We ran GGA-PBEsol on interstitial Na in bixbyite In2O3 [Ia-3] (charge +1) and found that its sodium–oxygen distance for the 3 closest oxygen neighbors is 2.27 Å, its force constant k of the Na–O stretch (3 nearest O atoms) is 1.9 eV/Å², its interatomic distance r between Na and its 4th–6th closest O atoms is 2.32 Å, its Na–O stretching force constant for the 4th to 6th nearest O atoms is 1.3 eV/Å², its sodium–indium distance for the 4 closest indium neighbors is 2.59 Å and its force constant k of the Na–In stretch (4 nearest In atoms) is 4.4 eV/Å².